Calculated properties

Within DFT-r2SCAN, a thin (110)-oriented layer of AlAs (aluminum arsenide) (about 8 Å thick, with N for the outermost As) is found to have an electron affinity of 4.8 eV.
The (10-10) face of InCsI2 (P-3m1) (4.5 Å film) was studied in DFT-PBEsol, where its electron affinity equals 2.8 eV.
A (111) film of SrH2 (about 10 Å thick) was studied in DFT-r2SCAN, where its electron affinity equals 2.4 eV.
Within DFT-PBE, the (010) face of monoclinic gallium(III) sulfide (9.8 Å film) is found to have an electron affinity of 4.4 eV.
The (11-20) face of PtCs2C2 (P-3m1) (5.8 Å film) was studied in HSE06@PBE, where its electron affinity equals 0.6 eV.
Within DFT-PBE, the (11-20) surface of InAl2BSb4 (R3m) (4.2 Å film) is found to have an electron affinity of 3.7 eV.
The (110) face of MgO (magnesium oxide) (Fm-3m) (10.4 Å film) was studied in DFT (LDA), where its electron affinity equals 3.0 eV. Experiment gives MgO (rocksalt, Fm-3m) an electron affinity of 0.85 eV (300 K).
The (11-20) surface of MgHgZn2O4 (P3m1) (8.4 Å film) was studied in WC, where its electron affinity equals 4.4 eV.